Computed values

formula & case & functional & remark & E$_{form}$ per adsorbate (mean, 0.8 nm⁻², reference states NH$_3$(g), H$_2$(g)) [eV] & E$_{form}$ per adsorbate (mean, 2.5 nm⁻², reference states NH$_3$(g), H$_2$(g)) [eV] & E$_{form}$ per adsorbate (mean, 4.1 nm⁻², reference states NH$_3$(g), H$_2$(g)) [eV] \\
\hline
NH/Ni$_2$Al$_3$(10$\bar{1}$1) adlayer system with Al termination & 1.21 nm² of surface per periodic cell & r2SCAN+rVV10//rev-vdW-DF2 & not checked against measurements & -1.33 & -1.35 & -1.34 \\